DFT results

trigonal Ti2ReNi2Ga (P-3m1) | DFT-PBEsol | formation energy per atom: -0.50 eV atom⁻¹
monoclinic LaAc2GaN3 (P2_1) | DFT-PBEsol | formation energy per atom: -1.11 eV atom⁻¹
AgMg6AlSn8(BO3)16 (R-3) | DFT-r2SCAN | crystal density: 4.65 g/cm^3 | decomposition energy ΔEd (compound minus competing phases): 26 meV atom⁻¹ | cohesive energy: 5.91 eV atom⁻¹
Zn2ScTi2TaO10 (Pbcm), (102) surface | DFT-r2SCAN | surface formation energy: 0.88 J m⁻²
B2 NiGa(110) (Pm-3m), slab: large | RPBE | RPBE adsorption energy of H: 0.02 eV | ΔE_ads(CH3) at the RPBE level: 1.24 eV | ΔE(*H) − ΔE(*CH3) (GGA-RPBE): -1.22 eV
Ag3Zn8AuSc4O16 (P-3m1) | DFT-r2SCAN | calculated band gap: 1.78 eV
orthorhombic InAlGeO5 (Pbam) | DFT-r2SCAN | calculated band gap: 2.20 eV
orthorhombic ordered K0.5Na0.5BTeO5 (Pna2_1) | DFT-r2SCAN | formation energy per atom: -1.77 eV atom⁻¹
trigonal Tb4Zr2N5(01-12) (P-3m1) | DFT-r2SCAN | surface formation energy: 1.45 J m⁻²
triclinic Ca23InPaW7O48 (P1) | r²SCANh | formation energy per atom: -3.04 eV atom⁻¹
tetragonal ordered BaMg0.5Hg0.5PF (P-4m2) | DFT-HSE06 | calculated band gap: 1.67 eV
rhombohedral Mg18GeSe6S13 (R-3) | r²SCAN+rVV10 | crystal density: 3.31 g/cm^3 | decomposition energy ΔEd (compound minus competing phases): 26 meV atom⁻¹ | cohesive energy: 3.98 eV atom⁻¹
monoclinic PaOI3 (C2/m) | r²SCAN+rVV10 | atomic volume: 34.3 Å³/atom
cubic LuSc3Sb4 (Pm-3m) | DFT-r2SCAN | calculated band gap: 0.00 eV
monoclinic K2Hf3Pd9As3P4(20-1) (P2_1/m) | r²SCAN+rVV10 | surface formation energy: 0.92 J m⁻²
Rh2CoSb (I4/mmm) | DFT-r2SCAN | B0: 201 GPa